tetragonal GeO<sub>8</sub>SnZr<sub>2</sub> [No. 121] by r²SCAN (remark: doubtful: it includes the strain energy of another functional's geometry) => mixing enthalpy with respect to I-42m Zr<sub>3</sub>GeO<sub>8</sub> and I-42m Sn<sub>3</sub>GeO<sub>8</sub> 23.19 meV per atom